First-principles data

* Sr2PtAuGa12 (space group I4/mmm), +3% biaxial strain in the (100) plane, other dimensions held: HSE06 hybrid DFT D(E) averaged from about 0.4 eV below to about 0.4 eV above E_F 0.259 states/eV per atom, E_strained − E_unstrained 16.94 meV atom⁻¹, ⟨σ_∥⟩ (tension positive) 4.107 GPa
* monoclinic ordered Hf0.5Ti0.5TaO4 (space group P2/m): r2SCAN meta-GGA D(E) averaged from about 0.4 eV below to about 0.4 eV above E_F 0.289 states/eV per atom, spin polarization near the Fermi level 69.88 %, largest local spin magnetic moment μ_spin 0.928 Bohr magnetons
* cubic Hf4GaS8 (space group F-43m): LDA (VWN) D(E) averaged from about 0.4 eV below to about 0.4 eV above E_F 0.402 states/eV per atom
* orthorhombic Nb3Mo13 (space group Amm2), at 10 GPa: HISS D(E) averaged from about 0.4 eV below to about 0.4 eV above E_F 0.398 states/eV per atom
* trigonal ZrMoSi2C4 (space group P3m1), P3m1 atomic arrangement with 10% mixed pairs: DFT (PBEsol) (remark: doubtful: the average over energy may be far from the value at the Fermi level itself, and can even change the other way) D(E) averaged from about 0.4 eV below to about 0.4 eV above E_F 0.282 states/eV per atom
* monoclinic HfScCu2Si2 (space group P21/m), (100) in-plane biaxial strain of +2.4%: r2SCAN meta-GGA D(E) averaged from about 0.4 eV below to about 0.4 eV above E_F 0.415 states/eV per atom, ⟨σ_∥⟩ (tension positive) 6.593 GPa
* monoclinic Sc6GeTe4S (space group C2/m): DFT-LDA D(E) averaged from about 0.4 eV below to about 0.4 eV above E_F 0.587 states/eV per atom
* tetragonal Ca3Hf2Te7 (space group I4/mmm): MVS D(E) averaged from about 0.4 eV below to about 0.4 eV above E_F 0.148 states/eV per atom
* hexagonal La12PdAuIn4 (space group P-62m), (0001) in-plane biaxial strain of -2.25%: BLYP D(E) averaged from about 0.4 eV below to about 0.4 eV above E_F 1.326 states/eV per atom
* triclinic ordered SnZnSe0.25S0.25Te1.5 (space group P-1): WC D(E) averaged from about 0.4 eV below to about 0.4 eV above E_F 0.259 states/eV per atom
* tetragonal BaBi4O6Br2 (space group I4/mmm): optB86b-vdW D(E) averaged from about 0.4 eV below to about 0.4 eV above E_F 0.181 states/eV per atom
* trigonal VSnPt2S8 (space group P3m1): HSE06+D3(BJ) D(E) averaged from about 0.4 eV below to about 0.4 eV above E_F 0.068 states/eV per atom, spin polarization near the Fermi level 32.59 %, largest local spin magnetic moment μ_spin 1.233 Bohr magnetons
* Cr2B (space group Fddd): HSEsol D(E) averaged from about 0.4 eV below to about 0.4 eV above E_F 0.481 states/eV per atom
* monoclinic ordered NbAs0.5P0.5 (space group Cm), ε_[001] = -1.5%, uniaxial: LAK D(E) averaged from about 0.4 eV below to about 0.4 eV above E_F 0.228 states/eV per atom
* Ba3Co2O6 (space group I4/mmm): OFR2 D(E) averaged from about 0.4 eV below to about 0.4 eV above E_F 0.673 states/eV per atom, spin polarization near the Fermi level -59.91 %, largest local spin magnetic moment μ_spin 2.334 Bohr magnetons
* orthorhombic ScFeSi (space group Pnma): DFT (PBEsol) D(E) averaged from about 0.4 eV below to about 0.4 eV above E_F 0.981 states/eV per atom
* TiCo6Si5 (space group Cmmm): HSEsol D(E) averaged from about 0.4 eV below to about 0.4 eV above E_F 0.151 states/eV per atom, spin polarization near the Fermi level 98.45 %, largest local spin magnetic moment μ_spin 1.215 Bohr magnetons
* tetragonal Sc2MnCdC (space group P4/mmm): GAM D(E) averaged from about 0.4 eV below to about 0.4 eV above E_F 0.589 states/eV per atom, largest local spin magnetic moment μ_spin 3.466 Bohr magnetons
* orthorhombic Mn5Co6In (space group Cmmm): BEEF-vdW D(E) averaged from about 0.4 eV below to about 0.4 eV above E_F 0.748 states/eV per atom, spin polarization near the Fermi level 65.92 %, largest local spin magnetic moment μ_spin 2.999 Bohr magnetons
* hexagonal V5Ni (space group P63/mmc), strained +3.6% in shear between [1-100] and [0001]: r2SCAN meta-GGA D(E) averaged from about 0.4 eV below to about 0.4 eV above E_F 1.130 states/eV per atom, E_strained − E_unstrained 3.774 meV atom⁻¹, shear component of the stress tensor 2.585 GPa
* Ag4InGa (space group Cmcm): DFT (PBEsol) D(E) averaged from about 0.4 eV below to about 0.4 eV above E_F 0.239 states/eV per atom
* Hf4CAs (space group I41md): HSE06 hybrid DFT D(E) averaged from about 0.4 eV below to about 0.4 eV above E_F 0.336 states/eV per atom
* tetragonal ordered Ta0.5Nb0.5Zn2Tl (space group P4/mmm), (110) in-plane biaxial strain of -0.5%: WC D(E) averaged from about 0.4 eV below to about 0.4 eV above E_F 0.315 states/eV per atom
* Ti5S4Se6 (space group Cm), Cm order with 50% unlike pairs: TM D(E) averaged from about 0.4 eV below to about 0.4 eV above E_F 0.298 states/eV per atom